Calculated properties

Calculations on a sheet of Y2OBr2 in C2/m (2 layers) with HSE06+D3(BJ) (remark: doubtful: this k-mesh is coarse for a metal) yield an ionisation energy of 4.43 eV.
Calculations on the (11-20) surface of SrPdTe in P-6m2 (4.6 Å film) with GGA-PBEsol yield an ionisation energy of 3.88 eV.